Simulation summary

harmonic transition-state theory on optB88-vdW//rev-vdW-DF2 predicts that the reaction H2* → 2 H* on Ru(0001) precovered with 5.9 C2H5 per nm² (1.02 nm² cell) (remark: the same calculation in rev-vdW-DF2 missed its lab check on clean surfaces' barriers; getting through the layer probably has a higher barrier; no saddle, as the path falls straight to the products) has a log10 of the backward rate constant in s⁻¹ (300 °C, per site at unit coverages) of 6.2 and a log10 of the reaction probability per collision from the gas (300 °C, if the layer doesn't block it) of -0.7.
harmonic transition-state theory on RPBE//rev-vdW-DF2 predicts that the bond-breaking step MoO2F* → MoO2* + F* on carbon-precovered molybdenum (110), 7.1 C nm⁻² (surface cell area 1.12 nm²) (remark: the surface itself rearranges; the layer rearranges into a higher form than its reference, and a lower one may exist; the layer has a lower arrangement that the search missed; the barrier may be too high, as the path starts above the reactants' lowest state; the search may have missed a lower arrangement of the layer; may include a further rebuilding of the surface; DFT didn't follow the whole path) has a log10 of the backward rate constant in s⁻¹ (300 °C, per site at unit coverages) of -4.4.